First-principles data

Compound  Symmetry  Case  Method  Remark  Result
4H-SiC  P6₃mc  Ga_Si-C_Si complex, 4H polytype, charge -1, Cs symmetry, atom: the defect's C, with 4 C as neighbours  r2SCAN meta-GGA  -  on-site force constant (stiffest axis, with all other atoms held) 23.3 eV/Å²; on-site force constant (middle axis, with all other atoms held) 20.4 eV/Å²; on-site force constant (softest axis, with all other atoms held) 20.1 eV/Å²
C  Fd-3m  Ge on C's site next to interstitial C, charge -2, Cs symmetry, atom: the defect's C, with 3 C as neighbours  r2SCAN meta-GGA  the defect has a further local mode, which wasn't calculated  on-site force constant (stiffest axis, with all other atoms held) 102.8 eV/Å²; on-site force constant (middle axis, with all other atoms held) 79.7 eV/Å²; on-site force constant (softest axis, with all other atoms held) 7.77 eV/Å²
C-type Y₂O₃  -  Al_Y-Al_Y complex, charge 0, C1 symmetry, atom: the defect's Al with the shorter distance to its nearest O, with 4 O as neighbours  r2SCAN meta-GGA  the structure may be metastable in r2SCAN  on-site force constant (stiffest axis, with all other atoms held) 20.9 eV/Å²; on-site force constant (middle axis, with all other atoms held) 18.3 eV/Å²; on-site force constant (softest axis, with all other atoms held) 15.8 eV/Å²
monoclinic ZrO₂  P2₁/c  Ta_Zr-Si_Zr complex, charge -1, C1 symmetry, atom: the defect's Si, with 3 O as neighbours  r2SCAN meta-GGA  -  on-site force constant (stiffest axis, with all other atoms held) 20.6 eV/Å²; on-site force constant (middle axis, with all other atoms held) 16.9 eV/Å²; on-site force constant (softest axis, with all other atoms held) 14.8 eV/Å²
hafnium zirconium oxide HfZrO₄  Pc  Sr_Hf-C_O complex, polar orthorhombic phase, Hf and Zr in alternate (001) planes, charge -2, at a 4-fold site of O, C1 symmetry, atom: the defect's C, with 1 O, 2 Zr, 1 Hf and 1 Sr as neighbours  r2SCAN meta-GGA  -  on-site force constant (stiffest axis, with all other atoms held) 31.1 eV/Å²; on-site force constant (middle axis, with all other atoms held) 14.8 eV/Å²; on-site force constant (softest axis, with all other atoms held) 11.1 eV/Å²
wurtzite AlN  P63mc  B on Al's site next to interstitial N, charge +2, Cs symmetry, atom: the defect's B, with 3 N as neighbours  r2SCAN meta-GGA  -  on-site force constant (stiffest axis, with all other atoms held) 42.4 eV/Å²; on-site force constant (middle axis, with all other atoms held) 36.5 eV/Å²; on-site force constant (softest axis, with all other atoms held) 16.7 eV/Å²
sapphire (Al₂O₃)  -  Alᵢ, charge -1, C1 symmetry, atom: the defect's Al, with 3 O and 2 Al as neighbours  r2SCAN meta-GGA  the structure may be metastable in r2SCAN  on-site force constant (stiffest axis, with all other atoms held) 27.9 eV/Å²; on-site force constant (middle axis, with all other atoms held) 20.4 eV/Å²; on-site force constant (softest axis, with all other atoms held) 18.1 eV/Å²
Si2N2O  Cmc21  F on O's site next to P on Si's site, charge -2, C1 symmetry, atom: the defect's F, with 1 Si as neighbours  r2SCAN meta-GGA  -  on-site force constant (stiffest axis, with all other atoms held) 36.8 eV/Å²; on-site force constant (middle axis, with all other atoms held) 3.64 eV/Å²; on-site force constant (softest axis, with all other atoms held) 2.87 eV/Å²
cubic BAs  -  Hᵢ-As_B complex, charge -1, C3v symmetry, atom: the defect's H, with 1 As as neighbours  r2SCAN meta-GGA  -  on-site force constant (stiffest axis, with all other atoms held) 12.7 eV/Å²; on-site force constant (middle axis, with all other atoms held) 3.52 eV/Å²; on-site force constant (softest axis, with all other atoms held) 3.51 eV/Å²; harmonic zero-point energy with H less that with D 69 meV
gallium arsenide GaAs  -  Si_Ga-S_As complex, charge 0, C3v symmetry, atom: the defect's Si, with 3 As as neighbours  r2SCAN meta-GGA  -  on-site force constant (stiffest axis, with all other atoms held) 8.15 eV/Å²; on-site force constant (middle axis, with all other atoms held) 8.04 eV/Å²; on-site force constant (softest axis, with all other atoms held) 6.81 eV/Å²
bixbyite In2O3  Ia-3  Al on In's site next to N on O's site, charge 0, C1 symmetry, atom: the defect's Al, with 5 O and 1 N as neighbours  r2SCAN meta-GGA  -  on-site force constant (stiffest axis, with all other atoms held) 16.4 eV/Å²; on-site force constant (middle axis, with all other atoms held) 11.8 eV/Å²; on-site force constant (softest axis, with all other atoms held) 9.43 eV/Å²
diamond-cubic Ge  Fd-3m  Si on Ge's site next to interstitial F, at the measured lattice, charge -1, C3v symmetry, atom: the defect's Si, with 1 F and 4 Ge as neighbours  r2SCAN meta-GGA  the cell may be too small; may depend on the cell's size and k-points  on-site force constant (stiffest axis, with all other atoms held) 14.3 eV/Å²; on-site force constant (middle axis, with all other atoms held) 14.3 eV/Å²; on-site force constant (softest axis, with all other atoms held) 11.3 eV/Å²
gallium nitride GaN  -  Nᵢ-Al_Ga complex, charge +2, C1 symmetry, atom: the defect's Al, with 4 N as neighbours  r2SCAN meta-GGA  -  on-site force constant (stiffest axis, with all other atoms held) 27.2 eV/Å²; on-site force constant (middle axis, with all other atoms held) 24.5 eV/Å²; on-site force constant (softest axis, with all other atoms held) 14.1 eV/Å²
hexagonal La₂O₃  -  Hᵢ-Al_La complex, charge -1, Cs symmetry, atom: the defect's H, with 6 La and 6 O as neighbours  r2SCAN meta-GGA  -  on-site force constant (stiffest axis, with all other atoms held) 4.03 eV/Å²; on-site force constant (middle axis, with all other atoms held) 2.96 eV/Å²; on-site force constant (softest axis, with all other atoms held) 2.15 eV/Å²; harmonic zero-point energy with H less that with D 48 meV
2H-MoS2  P63/mmc  N on S's site next to P on S's site, 2H polytype, at the measured lattice, charge 0, C3v symmetry, atom: the defect's N, with 3 Mo and 1 P as neighbours  r2SCAN meta-GGA  the structure may be metastable in r2SCAN  on-site force constant (stiffest axis, with all other atoms held) 20.5 eV/Å²; on-site force constant (middle axis, with all other atoms held) 20.1 eV/Å²; on-site force constant (softest axis, with all other atoms held) 11.7 eV/Å²
cubic Sc₂O₃  -  N_O-Mg_Sc complex, charge +3, C1 symmetry, atom: the defect's Mg, with 5 O as neighbours  r2SCAN meta-GGA  -  on-site force constant (stiffest axis, with all other atoms held) 13.2 eV/Å²; on-site force constant (middle axis, with all other atoms held) 12.2 eV/Å²; on-site force constant (softest axis, with all other atoms held) 9.07 eV/Å²